PET-OMat-S (machine-learned potential) run on orthorhombic Zn₃Sr₂O₅ [Immm] finished: lowest ω_opt(Γ) (< 0 if imaginary) = 60.23 1/cm
DFT-r2SCAN run on Sc4InN5 [Immm] finished: heat of formation = -1.74 eV per atom
MS-B86bl run on tetragonal Fe₃MoSi₂ [P4/mmm], under uniaxial strain of +0.8% in the [001] direction finished: atomic volume = 11.1 Å^3/atom
DFT-HSE06 run on MoPt [Pmma], +1% uniaxial strain along [001] finished: atomic volume = 15.0 Å^3/atom